According to r2SCAN with a full core hole, an O atom (of a hydroxyl; neighbours Zn at 2.01 Å (which has 4 O), Zn at 2.14 Å (4 O), In at 2.49 Å (6 O); H at 0.976 Å; 0.98 Å from the defect) at interstitial H (charge +1; as a hydroxyl; nearest metals Zn at 2.4 Å, Zn at 2.4 Å, Zn at 2.6 Å, Zn at 2.6 Å and In at 2.7 Å) in amorphous In-Zn oxide (In:Zn = 1:5) (1 eV broadening, energy scale calibrated to ZnO's measured peak) (remark: not checked against measurements; a learned potential made the glass) has an O K-edge absorption cross section at the 1st of 2 peaks of 1.64 Mb and an O K-edge XAS peak cross-section (peak 2 of 2) of 0.41 Mb.

According to r2SCAN with half a core hole, an O atom (neighbours Ga at 1.81 Å (which has 4 O), Zn at 1.89 Å (4 O), Zn at 1.98 Å (5 O)) in amorphous In-Ga-Zn oxide (In:Ga:Zn = 1:4:1) (defect-free, quenched sample 5, 1 eV broadening, energy scale calibrated to ZnO's measured peak) (remark: not checked against measurements; a learned potential made the glass) has an O K-edge absorption cross section at the 1st of 4 peaks of 1.18 Mb, an O K-edge XAS peak cross-section (peak 2 of 4) of 0.97 Mb, a photoabsorption cross-section σ at the 3rd of 4 O K-edge peaks of 0.64 Mb and an O K-edge XAS peak cross-section (peak 4 of 4) of 0.43 Mb.

According to LAK with a full core hole on r2SCAN geometries, an O atom (neighbours Zn at 1.93 Å (which has 4 O), Zn at 1.99 Å (4 O), In at 2.07 Å (6 O)) in amorphous oxide of In and Zn in the atomic ratio 5:1 (defect-free, melt-quenched sample 2, broadened by 1 eV, energy scale aligned to the experimental peak of ZnO) (remark: not checked against measurements; a learned potential made the glass) has an O K-edge absorption cross section at the 1st of 5 peaks of 0.89 Mb, an O K-edge XAS peak cross-section (peak 2 of 5) of 0.85 Mb, a photoabsorption cross-section σ at the 3rd of 5 O K-edge peaks of 0.51 Mb, an O K-edge XAS peak cross-section (peak 4 of 5) of 0.40 Mb and an O K-edge XAS peak cross-section (peak 5 of 5) of 0.40 Mb.

At the r2SCAN with a full core hole level, an O atom (neighbours Zn at 1.93 Å (which has 4 O), Zn at 1.94 Å (4 O), Zn at 1.94 Å (4 O), In at 2.26 Å (6 O)) in amorphous oxide of In and Zn in the atomic ratio 1:3 (defect-free, melt-quenched sample 5, broadened by 1 eV, energy scale aligned to the experimental peak of ZnO) (remark: not checked against measurements; a learned potential made the glass) shows an O K-edge absorption cross section at the 1st of 3 peaks of 0.88 Mb, an O K-edge XAS peak cross-section (peak 2 of 3) of 0.93 Mb and a photoabsorption cross-section σ at the 3rd of 3 O K-edge peaks of 0.55 Mb.

At the LAK with a full core hole on r2SCAN geometries level, an O atom (neighbours Ga at 1.85 Å (which has 4 O), Zn at 1.99 Å (4 O), Zn at 2.05 Å (4 O), Zn at 2.06 Å (4 O)) in amorphous In-Ga-Zn oxide (In:Ga:Zn = 2:1:3) (defect-free, quenched sample 3, 1 eV broadening, energy scale calibrated to ZnO's measured peak) (remark: not checked against measurements; a learned potential made the glass) shows an O K-edge absorption cross section at the 1st of 2 peaks of 1.39 Mb and an O K-edge XAS peak cross-section (peak 2 of 2) of 1.08 Mb.

At the LAK with a full core hole on r2SCAN geometries level, an O atom (neighbours Ga at 1.84 Å (which has 4 O), Ga at 1.88 Å (5 O), Ga at 1.95 Å (6 O)) in amorphous Ga₂O₃ (a-Ga₂O₃) (defect-free, melt-quenched sample 6, broadened by 1 eV, energy scale aligned to the experimental peak of ZnO) (remark: not checked against measurements; a learned potential made the glass) shows an O K-edge absorption cross section at the 1st of 3 peaks of 0.95 Mb, an O K-edge XAS peak cross-section (peak 2 of 3) of 0.96 Mb and a photoabsorption cross-section σ at the 3rd of 3 O K-edge peaks of 0.97 Mb.

According to r2SCAN with half a core hole, an O atom (neighbours Ga at 1.81 Å (which has 4 O), Ga at 1.85 Å (3 O), In at 2.24 Å (6 O); 3.26 Å from the defect) at an O vacancy (charge 0; the missing O was bonded to 1 In and 2 Ga; nearest metals Ga at 1.7 Å, Ga at 1.8 Å, In at 2.6 Å, In at 3.2 Å and Zn at 3.5 Å) in amorphous In-Ga-Zn-O (In:Ga:Zn = 2:3:1) (convolved with a 1 eV broadening function, energies calibrated on the observed peak of ZnO) (remark: not checked against measurements; a learned potential made the glass) has an O K-edge absorption cross section at the 1st of 3 peaks of 0.86 Mb, an O K-edge XAS peak cross-section (peak 2 of 3) of 1.16 Mb and a photoabsorption cross-section σ at the 3rd of 3 O K-edge peaks of 0.66 Mb.

At the r2SCAN with a full core hole level, an O atom (neighbours Zn at 1.92 Å (which has 4 O), In at 2.07 Å (6 O), In at 2.09 Å (5 O)) in amorphous oxide of In and Zn in the atomic ratio 2:1 (defect-free, melt-quenched sample 4, broadened by 1 eV, energy scale aligned to the experimental peak of ZnO) (remark: not checked against measurements; a learned potential made the glass) shows an O K-edge absorption cross section at the 1st of 3 peaks of 0.77 Mb, an O K-edge XAS peak cross-section (peak 2 of 3) of 0.96 Mb and a photoabsorption cross-section σ at the 3rd of 3 O K-edge peaks of 0.39 Mb.

At the r2SCAN with a full core hole level, an O atom (neighbours In at 2.07 Å (which has 4 O), In at 2.14 Å (5 O), In at 2.17 Å (5 O); 2.42 Å from the defect) at an O vacancy (charge 0; the missing O was bonded to 4 In; nearest metals In at 1.8 Å, In at 2.0 Å, In at 2.4 Å, In at 2.7 Å and In at 3.9 Å) in amorphous In-Ga-Zn-O (In:Ga:Zn = 10:1:1) (convolved with a 1 eV broadening function, energies calibrated on the observed peak of ZnO) (remark: not checked against measurements; a learned potential made the glass) shows an O K-edge absorption cross section at the 1st of 4 peaks of 0.92 Mb, an O K-edge XAS peak cross-section (peak 2 of 4) of 0.61 Mb, a photoabsorption cross-section σ at the 3rd of 4 O K-edge peaks of 0.60 Mb and an O K-edge XAS peak cross-section (peak 4 of 4) of 0.62 Mb.

According to r2SCAN with half a core hole, an O atom (neighbours In at 2.03 Å (which has 6 O), In at 2.05 Å (6 O), In at 2.10 Å (6 O)) in amorphous In-Ga-Zn oxide (In:Ga:Zn = 3:1:1) (defect-free, quenched sample 8, 1 eV broadening, energy scale calibrated to ZnO's measured peak) (remark: not checked against measurements; a learned potential made the glass) has an O K-edge absorption cross section at the 1st of 4 peaks of 0.94 Mb, an O K-edge XAS peak cross-section (peak 2 of 4) of 0.82 Mb, a photoabsorption cross-section σ at the 3rd of 4 O K-edge peaks of 0.77 Mb and an O K-edge XAS peak cross-section (peak 4 of 4) of 0.82 Mb.

At the r2SCAN with half a core hole level, an O atom (neighbours Ga at 1.94 Å (which has 4 O), In at 2.13 Å (5 O), In at 2.17 Å (4 O), In at 2.24 Å (6 O)) in amorphous In-Ga-Zn oxide (In:Ga:Zn = 3:2:1) (defect-free, quenched sample 2, 1 eV broadening, energy scale calibrated to ZnO's measured peak) (remark: not checked against measurements; a learned potential made the glass) shows an O K-edge absorption cross section at the 1st of 3 peaks of 0.93 Mb, an O K-edge XAS peak cross-section (peak 2 of 3) of 1.54 Mb and a photoabsorption cross-section σ at the 3rd of 3 O K-edge peaks of 0.44 Mb.

At the r2SCAN with half a core hole level, an O atom (neighbours Zn at 1.97 Å (which has 4 O), Zn at 1.97 Å (4 O), Zn at 1.98 Å (4 O), Zn at 2.25 Å (4 O); 2.31 Å from the defect) at an O vacancy (charge 0; the missing O was bonded to 4 Zn; nearest metals Zn at 1.7 Å, Zn at 1.8 Å, Zn at 2.0 Å, Zn at 3.1 Å and Zn at 3.3 Å) in amorphous Ga-Zn oxide (Ga:Zn = 1:2) (1 eV broadening, energy scale calibrated to ZnO's measured peak) (remark: not checked against measurements; a learned potential made the glass) shows an O K-edge absorption cross section at the 1st of 2 peaks of 1.26 Mb and an O K-edge XAS peak cross-section (peak 2 of 2) of 0.73 Mb.

At the r2SCAN with half a core hole level, an O atom (of a hydroxyl; neighbours Ga at 1.94 Å (which has 4 O), Zn at 2.19 Å (5 O), Zn at 2.31 Å (4 O); H at 0.973 Å; 0.97 Å from the defect) at interstitial H (charge +1; as a hydroxyl; nearest metals Zn at 2.4 Å, Ga at 2.5 Å, In at 2.7 Å, Zn at 2.8 Å and Ga at 3.1 Å) in amorphous In-Ga-Zn-O (In:Ga:Zn = 2:1:1) (convolved with a 1 eV broadening function, energies calibrated on the observed peak of ZnO) (remark: not checked against measurements; a learned potential made the glass) shows a height of the only peak in the O K-edge absorption cross-section of 1.49 Mb.

According to r2SCAN with a full core hole, an O atom (neighbours Ga at 1.80 Å (which has 4 O), Ga at 1.81 Å (4 O); 1.99 Å from the defect) at an O vacancy (charge 0; the missing O was bonded to 2 In and 1 Ga; nearest metals In at 1.7 Å, In at 1.7 Å, Ga at 2.6 Å, Ga at 3.1 Å and Ga at 3.3 Å) in amorphous oxide of In and Ga in the atomic ratio 2:1 (convolved with a 1 eV broadening function, energies calibrated on the observed peak of ZnO) (remark: not checked against measurements; a learned potential made the glass; it may ionize in a larger cell) has an O K-edge absorption cross section at the 1st of 3 peaks of 1.03 Mb, an O K-edge XAS peak cross-section (peak 2 of 3) of 0.85 Mb and a photoabsorption cross-section σ at the 3rd of 3 O K-edge peaks of 0.48 Mb.

At the r2SCAN with a full core hole level, an O atom (neighbours Ga at 1.91 Å (which has 4 O), Zn at 1.97 Å (3 O), Zn at 2.15 Å (4 O), In at 2.16 Å (5 O)) in amorphous In-Ga-Zn-O (In:Ga:Zn = 1:3:2) (defect-free, melt-quenched sample 8, broadened by 1 eV, energy scale aligned to the experimental peak of ZnO) (remark: not checked against measurements; a learned potential made the glass) shows a height of the only peak in the O K-edge absorption cross-section of 1.11 Mb.

According to r2SCAN with a full core hole, an O atom (neighbours Zn at 1.93 Å (which has 4 O), Zn at 1.96 Å (4 O), Zn at 1.99 Å (4 O), Zn at 2.04 Å (4 O)) in amorphous In-Ga-Zn-O (In:Ga:Zn = 1:3:6) (defect-free, melt-quenched sample 6, broadened by 1 eV, energy scale aligned to the experimental peak of ZnO) (remark: not checked against measurements; a learned potential made the glass) has an O K-edge absorption cross section at the 1st of 3 peaks of 1.40 Mb, an O K-edge XAS peak cross-section (peak 2 of 3) of 0.55 Mb and a photoabsorption cross-section σ at the 3rd of 3 O K-edge peaks of 0.49 Mb.

At the LAK with a full core hole on r2SCAN geometries level, an O atom (neighbours Ga at 1.81 Å (which has 4 O), Ga at 1.85 Å (4 O), Zn at 1.99 Å (4 O)) in amorphous oxide of Ga and Zn in the atomic ratio 5:1 (defect-free, melt-quenched sample 2, broadened by 1 eV, energy scale aligned to the experimental peak of ZnO) (remark: not checked against measurements; a learned potential made the glass) shows an O K-edge absorption cross section at the 1st of 4 peaks of 1.03 Mb, an O K-edge XAS peak cross-section (peak 2 of 4) of 0.98 Mb, a photoabsorption cross-section σ at the 3rd of 4 O K-edge peaks of 0.72 Mb and an O K-edge XAS peak cross-section (peak 4 of 4) of 0.47 Mb.

According to r2SCAN with a full core hole, an O atom (of a hydroxyl; neighbours Zn at 2.10 Å (which has 4 O), In at 2.18 Å (6 O), In at 2.35 Å (5 O); H at 0.996 Å; 1.0 Å from the defect) at interstitial H (charge +1; as a hydroxyl; nearest metals Zn at 2.2 Å, Zn at 2.5 Å, In at 2.6 Å, In at 2.8 Å and In at 2.8 Å) in amorphous In-Ga-Zn-O (In:Ga:Zn = 1:1:2) (convolved with a 1 eV broadening function, energies calibrated on the observed peak of ZnO) (remark: not checked against measurements; a learned potential made the glass) has an O K-edge absorption cross section at the 1st of 3 peaks of 1.05 Mb, an O K-edge XAS peak cross-section (peak 2 of 3) of 1.24 Mb and a photoabsorption cross-section σ at the 3rd of 3 O K-edge peaks of 0.30 Mb.

According to LAK with a full core hole on r2SCAN geometries, an O atom (neighbours Ga at 1.86 Å (which has 4 O), Zn at 1.99 Å (5 O), Zn at 2.06 Å (5 O), In at 2.34 Å (6 O)) in amorphous InGaZnO4 of low density (5.24 g/cm³) (defect-free, quenched sample 5, 1 eV broadening, energy scale calibrated to ZnO's measured peak) (remark: not checked against measurements; a learned potential made the glass) has an O K-edge absorption cross section at the 1st of 2 peaks of 1.07 Mb and an O K-edge XAS peak cross-section (peak 2 of 2) of 0.84 Mb.

At the r2SCAN with a full core hole level, an O atom (neighbours Ga at 1.92 Å (which has 5 O), In at 2.13 Å (6 O), In at 2.14 Å (6 O), In at 2.38 Å (6 O)) in amorphous oxide of In and Ga in the atomic ratio 1:2 (defect-free, melt-quenched sample 3, broadened by 1 eV, energy scale aligned to the experimental peak of ZnO) (remark: not checked against measurements; a learned potential made the glass) shows an O K-edge absorption cross section at the 1st of 4 peaks of 1.05 Mb, an O K-edge XAS peak cross-section (peak 2 of 4) of 0.69 Mb, a photoabsorption cross-section σ at the 3rd of 4 O K-edge peaks of 0.88 Mb and an O K-edge XAS peak cross-section (peak 4 of 4) of 0.38 Mb.

At the r2SCAN with half a core hole level, an O atom (of a hydroxyl; neighbours Zn at 1.99 Å (which has 4 O), Zn at 2.13 Å (4 O), In at 2.29 Å (6 O); H at 0.989 Å; 0.99 Å from the defect) at interstitial H (charge +1; as a hydroxyl; nearest metals Zn at 2.5 Å, Zn at 2.5 Å, In at 2.7 Å, In at 2.9 Å and Zn at 3.1 Å) in amorphous In-Zn oxide (In:Zn = 1:2) (1 eV broadening, energy scale calibrated to ZnO's measured peak) (remark: not checked against measurements; a learned potential made the glass; includes a lasting rearrangement of the glass) shows an O K-edge absorption cross section at the 1st of 3 peaks of 0.82 Mb, an O K-edge XAS peak cross-section (peak 2 of 3) of 1.36 Mb and a photoabsorption cross-section σ at the 3rd of 3 O K-edge peaks of 0.54 Mb.

At the r2SCAN with a full core hole level, an O atom (of a hydroxyl; neighbours In at 2.18 Å (which has 5 O), In at 2.18 Å (6 O), In at 2.39 Å (6 O); H at 0.976 Å; 0.98 Å from the defect) at interstitial H (charge +1; as a hydroxyl; nearest metals In at 2.5 Å, In at 2.6 Å, In at 2.7 Å, Ga at 2.8 Å and Ga at 2.8 Å) in amorphous oxide of In and Ga in the atomic ratio 1:1 (convolved with a 1 eV broadening function, energies calibrated on the observed peak of ZnO) (remark: not checked against measurements; a learned potential made the glass; includes a lasting rearrangement of the glass) shows an O K-edge absorption cross section at the 1st of 2 peaks of 1.25 Mb and an O K-edge XAS peak cross-section (peak 2 of 2) of 1.05 Mb.

According to r2SCAN with a full core hole, an O atom (neighbours Ga at 1.81 Å (which has 4 O), Zn at 1.98 Å (4 O), In at 2.06 Å (5 O)) in amorphous In-Ga-Zn-O (In:Ga:Zn = 1:2:1) (defect-free, melt-quenched sample 5, broadened by 1 eV, energy scale aligned to the experimental peak of ZnO) (remark: not checked against measurements; a learned potential made the glass) has an O K-edge absorption cross section at the 1st of 3 peaks of 0.80 Mb, an O K-edge XAS peak cross-section (peak 2 of 3) of 1.16 Mb and a photoabsorption cross-section σ at the 3rd of 3 O K-edge peaks of 0.36 Mb.

At the r2SCAN with half a core hole level, an O atom (neighbours Zn at 1.93 Å (which has 3 O), Zn at 1.94 Å (4 O), Zn at 1.95 Å (4 O), Zn at 2.15 Å (4 O)) in amorphous oxide of Ga and Zn in the atomic ratio 1:5 (defect-free, melt-quenched sample 5, broadened by 1 eV, energy scale aligned to the experimental peak of ZnO) (remark: not checked against measurements; a learned potential made the glass) shows an O K-edge absorption cross section at the 1st of 3 peaks of 1.04 Mb, an O K-edge XAS peak cross-section (peak 2 of 3) of 0.96 Mb and a photoabsorption cross-section σ at the 3rd of 3 O K-edge peaks of 0.73 Mb.